First-principles data

PBE0-D3(BJ) gives the gas-phase reaction MgCl(OSiMe3) → MgCl + OSiMe3 (remark: not checked against measurements) a bond dissociation enthalpy at 298 K of 450.4 kJ/mol and a reaction entropy at 298 K and 1 bar of 164 J/(mol K).